Simulation summary

WC predicts that InScO3 [P3m1] (on the lattice of LuScO3) has a hole eff. mass (directional harmonic avg.) of 1.192 m_0. r²SCAN predicts that orthorhombic indium niobium oxide InNbO4 [Cmmm] (on the lattice of BiNbO4) has a hole eff. mass (directional harmonic avg.) of 2.350 m_0. PBE predicts that monoclinic sodium silver bismuth sulfide Na2AgBi3S6 [C2/m] (+0.5% biaxial strain in the (001) plane) has a hole eff. mass (directional harmonic avg.) of 0.512 m_0, an energy difference ΔE with respect to the unstrained lattice of 0.312 meV per atom and a direction-averaged in-plane stress σip (positive for tension) of 0.411 GPa. LDA predicts that orthorhombic strontium hafnium zirconium oxide Sr2HfZrO6 [Pmm2] (at 12 GPa) (remark: doubtful) has a hole eff. mass (directional harmonic avg.) of 1.253 m_0. PBEsol gives monoclinic ordered GeS0.5Te0.5 [Cm] (remark: doubtful) a hole eff. mass (directional harmonic avg.) of 0.080 m_0. PBEsol gives Al3Nb3N8 [Pm] (on the lattice of Al3V3N8) a hole eff. mass (directional harmonic avg.) of 1.284 m_0. r²SCAN gives monoclinic ruthenium oxide RuO4 [C2/c] (-1.5% biaxial strain in the (100) plane) (remark: doubtful) a hole eff. mass (directional harmonic avg.) of 2.324 m_0. PBE predicts that tetragonal barium platinum selenide BaPt2Se3 [P41212] (remark: doubtful) has a hole eff. mass (directional harmonic avg.) of 2.346 m_0. PBE gives triclinic Ge2HfSiN4O2 [P1] (+2% uniaxial strain along [010], other dimensions held) a hole eff. mass (directional harmonic avg.) of 2.792 m_0 and a uniaxial stress (tension positive) of 3.420 GPa. PBE gives M'-type TaYO4 (+2% biaxial strain in the (100) plane) a hole eff. mass (directional harmonic avg.) of 2.003 m_0. PBE+D3(BJ) predicts that orthorhombic SeCl4 [P212121] has a hole eff. mass (directional harmonic avg.) of 3.015 m_0. Experimentally, Si (phase not stated) at ambient pressure has a hole mass of 0.16 m_e (smallest effective mass). SCC-DFTB (tight binding) predicts that Si clathrate VIII (at 0.5 GPa) has a hole eff. mass (directional harmonic avg.) of 1.410 m_0. r2SCAN+D3(BJ) gives monoclinic ordered SnSe1.25S0.75 [Cm] a hole eff. mass (directional harmonic avg.) of 0.764 m_0. GLLB-SC gives trigonal MoW3S2Se6 [P3m1] (+1.6% biaxial strain in the (0001) plane) a hole eff. mass (directional harmonic avg.) of 0.985 m_0. rVV10 gives tetragonal lead zinc oxide PbZnO2 [P4mm] (remark: doubtful) a hole eff. mass (directional harmonic avg.) of 0.884 m_0. r2SCAN+D3(BJ) predicts that WMo3S6Se2 [Pm] (-0.5% uniaxial strain along [010]) has a hole eff. mass (directional harmonic avg.) of 0.766 m_0, an energy difference ΔE with respect to the unstrained lattice of 0.348 meV per atom and a uniaxial stress (tension positive) of -1.081 GPa. LDA predicts that Al5InN6 [P4/mmm] has a hole eff. mass (directional harmonic avg.) of 0.439 m_0. PBEsol predicts that tetragonal barium strontium zirconium oxide BaSrZr2O6 [P4/mmm] (remark: doubtful) has a hole eff. mass (directional harmonic avg.) of 1.232 m_0. PBE predicts that monoclinic ordered Hf0.5Ti0.5O2 [P21/m] (remark: doubtful) has a hole eff. mass (directional harmonic avg.) of 1.923 m_0. mBJ gives tetragonal ScSi2VO8 [I-4m2] a hole eff. mass (directional harmonic avg.) of 2.581 m_0. PBEsol predicts that monoclinic SiGeP2O [P21] has a hole eff. mass (directional harmonic avg.) of 0.630 m_0. PBE gives a 2D sheet of molybdenum selenide MoSe2 a hole eff. mass (directional harmonic avg.) of 0.649 m_0. GFN1-xTB (tight binding) gives GeSi9 [R3m] a hole eff. mass (directional harmonic avg.) of 0.288 m_0, a modulus of rigidity (Hill average) of 45.38 GPa, a modulus of elasticity (Hill average) of 115.2 GPa, a C11 of 150.7 GPa and a C12 of 53.42 GPa. PBEsol+U predicts that rhombohedral cesium gold fluoride CsAuF2 [R-3m] (remark: doubtful: the gap is so narrow that the bands may be inverted) has a hole eff. mass (directional harmonic avg.) of 1.806 m_0. PBE gives La2Zr2O7 [Fd-3m] (+4.5% uniaxial strain along [001], other dimensions held) (remark: doubtful) a hole eff. mass (directional harmonic avg.) of 0.820 m_0. LDA predicts that a 2D sheet of ZrHfN2Br2 has a hole eff. mass (directional harmonic avg.) of 1.363 m_0. rev-vdW-DF2 predicts that WMoTe4 [P-6m2] (+1.5% biaxial strain in the (0001) plane, other dimensions held) has a hole eff. mass (directional harmonic avg.) of 1.277 m_0 and a direction-averaged in-plane stress σip (positive for tension) of 2.233 GPa. AM05 gives tetragonal strontium aluminum titanium oxide SrAl2TiO6 [I-42m] a hole eff. mass (directional harmonic avg.) of 1.017 m_0. LDA gives tetragonal scandium gallium aluminum nitride ScGaAl2N4 [P-42m] (+0.75% shear strain between [001] and [100]) (remark: doubtful) a hole eff. mass (directional harmonic avg.) of 2.596 m_0. SCAN gives monoclinic KH2PO3Te [Cm] (+1.2% uniaxial strain along [010]) (remark: doubtful) a hole eff. mass (directional harmonic avg.) of 1.538 m_0. PBEsol predicts that monoclinic potassium tantalum niobium oxide K3TaNb2O9 [Cm] (-2% biaxial strain in the (100) plane) (remark: doubtful) has a hole eff. mass (directional harmonic avg.) of 1.500 m_0. LDA predicts that orthorhombic scandium indium nitride Sc5InN6 [Cmmm] (remark: doubtful: the gap is so narrow that the bands may be inverted) has a hole eff. mass (directional harmonic avg.) of 0.331 m_0.